At the PET-MAD-S 1.6 (machine-learned potential) level, ZnNiZr$_{6}$ (space group Pm-3) (-0.8% uniaxial strain along [111]) shows a strain energy of 0.324 meV per atom and a uniaxial normal stress (compression negative) of -0.676 GPa.
At the PET-OMat-S (machine-learned potential) level, Al$_{3}$Rh$_{2}$Ir (space group C2/m) (-3.6% biaxial strain in the (001) plane) shows a strain energy of 47.31 meV per atom and a mean in-plane stress (negative in compression) of -16.93 GPa.
At the MEAM (force field) level, α-titanium (space group P6$_{3}$/mmc) (+0.5% uniaxial strain along [1-100]) shows a strain energy of 0.167 meV per atom and a uniaxial normal stress (compression negative) of 0.607 GPa.
At the DFT (PBEsol) level, a freestanding sheet of Sb$_{2}$Ge$_{3}$O$_{9}$ (+0.5% uniaxial strain in its plane, at right angles to a shortest lattice vector) shows a strain energy of 0.013 meV per atom and a 2D uniaxial stress σ (positive in tension) of 0.096 N/m.
At the rev-vdW-DF2 level, WMo3Te8 (space group Pmm2) (+3% shear strain between [010] and [001]) shows a strain energy of 1.451 meV per atom and a shear stress τ of 0.598 GPa.
According to PET-MAD-S 1.6+D3(BJ) (machine-learned potential), ordered WS$_{0.5}$Se$_{1.5}$ (space group P3m1) (+0.75% biaxial strain in the (0001) plane) has a strain energy of 1.783 meV per atom and a mean in-plane stress (negative in compression) of 1.880 GPa.
At the SevenNet-l3i5 (machine-learned potential) level, Ni$_{3}$Co$_{2}$Si$_{10}$ (space group Immm) (+0.75% shear strain between [100] and [001]) shows a strain energy of 0.044 meV per atom and a shear stress τ of 0.143 GPa.
At the EAM (force field) level, CuNiCo (space group C2) (-3% biaxial strain in the (010) plane) shows a strain energy of 20.83 meV per atom and a mean in-plane stress (negative in compression) of -10.09 GPa.
According to PET-OMat-S (machine-learned potential), Sn$_{4}$Si$_{4}$C$_{5}$Ge$_{3}$ (space group Pm) (-1.5% biaxial strain in the (100) plane) has a strain energy of 4.417 meV per atom and a mean in-plane stress (negative in compression) of -2.792 GPa.
At the SevenNet-0 (machine-learned potential) level, PbRh$_{6}$Ge (space group P-6m2) (-1.2% biaxial strain in the (0001) plane) shows a strain energy of 3.179 meV per atom and a mean in-plane stress (negative in compression) of -2.825 GPa.
According to PET-MAD-S 1.6 (machine-learned potential), ordered Mo$_{0.25}$W$_{0.75}$ (space group Fm-3m) (-2% biaxial strain in the (001) plane) has a strain energy of 18.30 meV per atom and a mean in-plane stress (negative in compression) of -9.420 GPa.
At the rigid-ion Morse (force field) level, ordered BaZr$_{0.5}$Ti$_{0.5}$O$_{3}$ (space group Amm2) (+3% biaxial strain in the (001) plane) (remark: doubtful) shows a strain energy of 24.28 meV per atom and a mean in-plane stress (negative in compression) of 8.963 GPa.
According to rigid-ion Morse (force field), K2NiF4-type ZrSr$_{2}$O$_{4}$ (+0.8% biaxial strain in the (001) plane) has a strain energy of 1.899 meV per atom and a mean in-plane stress (negative in compression) of 2.362 GPa.
According to PET-MAD-S 1.6 (machine-learned potential), ordered TiSi$_{0.5}$Ge$_{0.5}$ (space group Pmmm) (-1.5% biaxial strain in the (001) plane) has a strain energy of 5.486 meV per atom and a mean in-plane stress (negative in compression) of -4.018 GPa.
At the DFT (PBE) level, a freestanding sheet of SnHfSe$_{2}$Te$_{2}$ (+1.2% biaxial strain in its plane) shows a strain energy of 2.368 meV per atom and a mean in-plane 2D stress (positive = tensile) of 0.726 N/m.
At the WC level, HgCs$_{2}$F$_{4}$ (space group I4/mmm) (-1.5% biaxial strain in the (001) plane) shows a strain energy of 1.500 meV per atom and a mean in-plane stress (negative in compression) of -0.715 GPa.
At the DFT (PBE) level, La$_{4}$S$_{5}$O (space group Cm) (-3.6% biaxial strain in the (001) plane) shows a strain energy of 18.01 meV per atom and a mean in-plane stress (negative in compression) of -3.145 GPa.
At the PET-MAD-S 1.6 (machine-learned potential) level, MoTaC$_{2}$ (space group P4/mmm) (+2% uniaxial strain along [110], other dimensions held) shows a strain energy of 7.381 meV per atom and a uniaxial normal stress (compression negative) of 10.77 GPa.
According to DFT (LDA), Ti$_{2}$KCP (space group P4mm) (-2.25% biaxial strain in the (110) plane) has a strain energy of 8.530 meV per atom and a mean in-plane stress (negative in compression) of -2.985 GPa.
According to DFT (PBE), 4H-germanium (+1% biaxial strain in the (0001) plane) has a strain energy of 1.765 meV per atom and a mean in-plane stress (negative in compression) of 1.269 GPa.
According to rigid-ion Morse (force field), rhombohedral barium metatitanate (+1% biaxial strain in the (0001) plane) (remark: doubtful) has a strain energy of 2.937 meV per atom and a mean in-plane stress (negative in compression) of 3.609 GPa.
At the DFT (PBEsol) level, Mn4HgPb (space group P-6m2) (-1.2% biaxial strain in the (10-10) plane) (remark: doubtful) shows a strain energy of 2.590 meV per atom.
According to CHGNet 0.3.0+D3(BJ) (machine-learned potential), Zr$_{3}$Se$_{2}$S$_{4}$ (space group P-1) (+0.5% biaxial strain in the (001) plane) has a strain energy of 0.254 meV per atom and a mean in-plane stress (negative in compression) of 0.382 GPa.
According to DFT (PBE), ordered Sc$_{0.8}$Al$_{0.2}$N (space group C2/m) (-1.5% biaxial strain in the (010) plane) has a strain energy of 7.589 meV per atom and a mean in-plane stress (negative in compression) of -7.326 GPa.